First-principles data

SrCu2GeP (I4mm, #107)
functional: DFT-LDA
volume: 16.5 Å^3/atom

AlB2-type CrB2 (P6/mmm), +2.25% shear strain between [1-100] and [11-20]
functional: PBEsol+DMFT
largest local d moment surviving at long times in the paramagnet: 1.045 μ_B
largest instantaneous d-electron local moment: 2.144 μ_B
ratio of the quasiparticle effective mass to the band mass: 2.559

Sc3Ni2Hg (P4/mmm, #123)
functional: BLYP
volume: 18.2 Å^3/atom

VAu3 (I4/mmm, #139)
functional: optPBE-vdW
remark: not the ground state; without LO-TO splitting
highest optical phonon frequency at Γ: 170 cm⁻¹

MnFe3Ni2Ge2 (Fmmm)
functional: DFT (PBEsol)
unit-cell edge length a: 6.853 Å
length of lattice vector b: 7.162 Å
lattice constant c: 7.467 Å
mass per unit volume: 8.793 g cm⁻³
mean NN distance: 2.478 Å

KCa2InBr6 (R3, #146)
functional: DFT (r2SCAN)
volume: 35.0 Å^3/atom

Ge3Si2C (I-4m2)
functional: DFT (PBEsol)
Debye temperature from elastic wave velocities: 478.0 K

MgZn2Se3 (I-4m2, #119), -3% (001) biaxial strain
functional: WC
E(ε) − E(0): 10.03 meV/atom
avg. in-plane stress (+ = tension): -2.181 GPa